Compound & Space group & System & Method & Remark & Result \\
\hline
Li$_2$Sn$_3$Br$_8$ & C2/m & - & HSEsol & - & atomic volume 31.5 Å³ per atom \\
Rb2PdSi5S12 & P4/nbm & - & r2SCAN & - & calculated density 2.30 g/cc; cohesion energy 4.12 eV atom⁻¹ \\
TmV17B36 & P6/mmm & (0001) surface & r2SCAN & - & surface energy γ 2.64 J m-2 \\
Ti$_{24}$Ta$_2$O$_{53}$ & C2 & - & r2SCAN+U & - & bulk modulus 192 GPa \\
Cs$_2$AgSbTe$_4$ & Fddd & - & r2SCAN & - & net magnetic moment μ 0.00 μB per atom \\
CsK3Ba8O10 & P-3m1 & (0001) surface & r2SCAN+rVV10 & - & ionisation energy I at the semilocal level 1.22 eV; CBM depth below vacuum (semi-local functional) -0.05 eV \\
NiSbAsO$_4$ & Pbam & O self-interstitial & r2SCAN+U & - & binding energy for single-O insertion 1.13 eV; volume occupied by a single inserted O atom 4.2 Å³; Δμ$_{tot}$ of the cell upon incorporation of a single O atom 0.00 μ_B; absolute value of the volume change upon addition of a single oxygen atom 4.2 Å³ \\
Gd$_{15}$TiO$_{24}$ & R$\bar{3}$ & - & r2SCAN & the magnetic order is undecided & maximum atomic magnetic moment μ$_{max}$ 6.85 μ_B; μ$_{0M}$ 0.38 T; energy of the lowest non-ferromagnetic order relative to the ferromagnetic state -6 meV per magnetic atom \\
KLiMgTe2 & I-4m2 & - & optB86b-vdW & - & atomic volume 30.4 Å³ per atom \\
chalcopyrite CdGeAs$_2$ & I$\bar{4}$2d & - & r2SCAN & - & atomic volume 25.3 Å³ per atom \\
KBa$_5$BiZn$_3$Ge$_5$O$_{19}$(O$_2$) & P2$_1$ & - & r2SCAN & - & net magnetic moment μ 0.00 μB per atom \\
W3TeF16 & P1 & - & r2SCAN & - & electronic dielectric permittivity ε$_{el}$ (r2SCAN meta-GGA) 2.70 \\
Ti$_7$Pt$_8$InSi$_8$ & F$\bar{4}$3m & - & r2SCAN & - & net magnetic moment μ 0.00 μB per atom \\
NaSiB$_6$ & Cmce & - & r2SCAN+rVV10 & - & theoretical E$_g$^dir 2.61 eV \\
WNiB$_2$ & Cmcm & - & r2SCAN & the magnetic order is undecided & net magnetic moment μ 0.00 μB per atom \\
In$_4$SnSe$_2$S$_6$ & Cm & Ag at an interstitial site & r2SCAN+rVV10 & - & volume occupied by a single inserted Ag atom 20.3 Å³; Δμ$_{tot}$ of the cell upon incorporation of a single Ag atom 0.00 μ_B \\
AgHf$_8$C$_4$Br$_8$ & P$\bar{3}$m1 & - & PBEsol & - & bulk modulus 49 GPa \\
LiMgBN$_2$ & I$\bar{4}$m2 & - & r2SCAN+rVV10 & - & net magnetic moment μ 0.00 μB per atom \\
BiIrS & P2$_1$3 & - & r2SCAN+rVV10 & - & bulk modulus 144 GPa \\
Ni$_8$GaAl & R$\bar{3}$m & - & r2SCAN & - & maximum atomic magnetic moment μ$_{max}$ 0.84 μ_B; μ$_{0M}$ 0.35 T; magnitude of the spin polarization at the Fermi level 63 %; energy of the lowest non-ferromagnetic order relative to the ferromagnetic state 5.5 meV per magnetic atom \\
NH4Mo5S10·2NH3 & Pm & - & rev-vdW-DF2 & - & atomic volume 14.6 Å³ per atom \\
LuSc$_{22}$MoSe$_{24}$S$_{24}$ & P1 & temperature: 600, phases: crystal & r2SCAN & - & volume of the crystal at 600 K from ab initio molecular dynamics 22.08 Å³ per atom \\
MnLi$_{2}$C & P6/mmm & - & r2SCAN & - & net magnetic moment μ 0.00 μB per atom \\
Zn3In3As4Te2 & P-4m2 & (201) surface & r2SCAN+rVV10 & - & surface energy γ 0.66 J m-2 \\
Sc$_{18}$Hf$_4$Zn$_{41}$ & P1 & - & r2SCAN & - & theoretical band gap 0.00 eV \\
SrGa$_{12}$O$_{19}$ & P6$_3$/mmc & - & HSE06 & - & theoretical E$_g$^dir 4.04 eV; theoretical band gap in the presence of spin-orbit coupling 4.04 eV; calculated density 6.15 g/cc; decomposition energy (negative if stable) 16 meV atom⁻¹ \\
HfMo$_2$O$_8$ & P4/nnc & - & HSE06 & - & theoretical E$_g$^dir 4.65 eV; theoretical band gap in the presence of spin-orbit coupling 4.53 eV \\
Sr$_2$Sn$_4$Te$_2$Se$_3$S & P3m1 & - & r2SCAN+rVV10 & - & calculated density 5.51 g/cc; decomposition energy (negative if stable) 71 meV atom⁻¹; cohesion energy 3.82 eV atom⁻¹ \\
HfZr$_2$Se$_6$ & P$\bar{3}$m1 & - & r2SCAN+D4 & - & bulk modulus 31 GPa \\
AlSi4C4N & Cmc21 & (010) surface & r2SCAN & - & surface energy γ 2.46 J m-2 \\
InGa$_2$Te$_3$ & C2/m & Cd incorporated on the In sublattice & the study of a defect (r2SCAN+rVV10, along one configuration coordinate) & - & acceptor-related photoluminescence bandwidth (room temperature) 0.22 eV; HR factor of the defect 7.5 \\
KIn(SH)$_3$ & R$\bar{3}$ & - & r2SCAN+rVV10 & - & net magnetic moment μ 0.00 μB per atom \\